Computed values

DFT-HSE06 run on monoclinic HfO2, F(O)–C(O) center (remark: shallow levels aren't counted) finished: lower limit of the stable charge-state range = -1 e
DFT-HSE06 run on 4H-SiC, V(Si)–C(Si) center (remark: C_Si–v_Si(+1) can rearrange into a lower defect; C_Si–v_Si can rearrange into a lower defect) finished: defect magnetic moment μ in the q = +1 state = 1 μ_B